Computed values

Calculations on the Σ = 3 (112)/[1-10] symmetric tilt boundary in CsCl-structured IrAl (pulled perpendicular to the grain boundary at fixed cross-section and 0 K, 40-site bicrystal cell, 4.2 Å across at minimum, grains 12 Å thick, energy cutoff of 450 eV) with RPBE (remark: not checked against measurements; usually a few % past an instability) yield a peak normal stress σ_max in an ab initio tensile test of 26.1 GPa.

With RPBE, we obtain for an ordered alloy formed by replacing 1 out of every 16 Cu atoms with Mo in Cu (Fm-3m) (neutral Im-3m Cu15Mo cell, [110] uniaxial tensile loading, all other stresses relaxed to zero) (remark: not checked against measurements; earlier instabilities weren't tested) an ideal tensile strength (first maximum of the true stress) of 3.98 GPa, an engineering strain corresponding to the ideal tensile strength of 6.8 % and a relative change in theoretical tensile strength σ_th vs. the pure host of -10.2 %.

Calculations on the symmetric [1-100]-tilt grain boundary on (11-21) in hcp Ti (pulled perpendicular to the grain boundary at fixed cross-section and 0 K, 36-site bicrystal cell, 5.1 Å across at minimum, grains 13 Å thick, energy cutoff of 520 eV) with RPBE (remark: not checked against measurements; a lower structure of the boundary may exist; the cell's two boundaries interact; usually a few % past an instability) yield a peak normal stress σ_max in an ab initio tensile test of 16.2 GPa.

With r2SCAN, we obtain for SiO2 (P41212) (tetragonal α-cristobalite, [110] tension, other five stress components relaxed) (remark: this method missed its lab check; the structure may change to another form before the highest stress; in r2SCAN an instability sets in before the peak; the crystal gives way abruptly) an ideal tensile strength (first maximum of the true stress) of 68.0 GPa.

With r2SCAN, we obtain for IrO2 (P42/mnm) (rutile-type structure, uniaxial tension along [001], other stresses relaxed) (remark: this method missed its lab check; run without spin, though a magnetic state lies lower at the highest stress; in r2SCAN an instability sets in before the peak) an ideal tensile strength (first maximum of the true stress) of 65.1 GPa and a normalised ideal strength σ_id/E of 0.124.

Calculations on Pd (Fm-3m) (tensile loading in the [100] direction, uniaxial stress state) with RPBE (remark: the same calculation in r2SCAN missed its lab check; in r2SCAN an instability sets in before the peak) yield an ideal tensile strength (first maximum of the true stress) of 20.4 GPa.

With r2SCAN, we obtain for an ordered alloy with Ta on 1 of 16 Ru sites in Ru (P63/mmc) (neutral Ru15Ta cell of symmetry P-6m2, in tension along [0001], other stresses relaxed) (remark: not checked against measurements; run without spin, though a magnetic state lies lower at the highest stress; earlier instabilities weren't tested; the pure host has one before its peak) an ideal tensile strength (first maximum of the true stress) of 40.5 GPa, an engineering strain corresponding to the ideal tensile strength of 11.2 % and a relative change in theoretical tensile strength σ_th vs. the pure host of -11.0 %.

With HSE06 on r2SCAN geometries, we obtain for an ordered alloy formed by replacing 1 out of every 8 P atoms with Sb in InP (F-43m) (neutral In8P7Sb supercell, space group F-43m, uniaxial tension along [111], all other stress components relaxed) (remark: not checked against measurements; a rough estimate, from a coarse k-mesh; earlier instabilities weren't tested) an ideal tensile strength (ITS) estimate at the critical strain from r2SCAN of 11.3 GPa.